Calculated properties

Calculations on gaseous ZrH2Cl (name: chlorodihydridozirconium) with ωB97X-D3(BJ) (remark: a structure keeps a stray imaginary mode) yield a zero-point vibrational energy of 0.289 eV.
With ωB97X-D3(BJ), we obtain for gaseous SnH2Ph⁻ (singlet, anion of: dihydrido(phenyl)tin) a zero-point vibrational energy of 2.767 eV.
Calculations on gaseous TiFCl (name: chlorofluorotitanium) with ωB97X-D3(BJ) yield a zero-point vibrational energy of 0.072 eV.
Calculations on gaseous Si(NMe2)⁻ (triplet, anion of: (dimethylamido)silicon) with ωB97X-D3(BJ) (remark: a ground state's spin is unsure) yield a zero-point vibrational energy of 2.202 eV.
Calculations on gaseous Ir(acac)(chd)⁻ (doublet, anion of: (acetylacetonato)(1,3-cyclohexadiene)iridium) with ωB97X-D3(BJ) yield a zero-point vibrational energy of 6.419 eV.
With ωB97X-D3(BJ), we obtain for gaseous Sn(NEtMe)4 (name: tetrakis(ethylmethylamido)tin) a zero-point vibrational energy of 12.092 eV.
Calculations on gaseous BCl2(dmae) (name: dichloro(2-dimethylaminoethoxy)borane) with ωB97X-D3(BJ) yield a zero-point vibrational energy of 4.238 eV.
With ωB97X-D3(BJ), we obtain for gaseous CuMe2 (name: dimethylcopper) a zero-point vibrational energy of 1.887 eV.